Simulation summary

| crystal | system | method | remark | nuclear quadrupole coupling constant C_Q of ¹⁷O [MHz] |
|---|---|---|---|---|
| InGaZnO4 with an amorphous structure | O atom (bonded to 1 In, 1 Ga and 1 Zn; 1.76 Å from the defect) at interstitial H (charge +1; as a hydroxyl; nearest metals Ga at 2.5 Å, Zn at 2.5 Å, Zn at 2.5 Å, Zn at 2.6 Å and Ga at 3.0 Å) | LAK on r2SCAN geometries | such values missed their lab check; a learned potential made the glass | -2.96 |